{"compound": "Ti2InGa", "space_group": "P4/mmm", "system": "neutral Ti vacancy, 32-atom cell", "method": "BEEF-vdW", "D(E) averaged from about 0.4 eV below to about 0.4 eV above E_F [states/eV per atom]": 0.805}
{"compound": "Ba3Zn4Si4", "space_group": "C2/m", "method": "HSE06", "D(E) averaged from about 0.4 eV below to about 0.4 eV above E_F [states/eV per atom]": 0.224}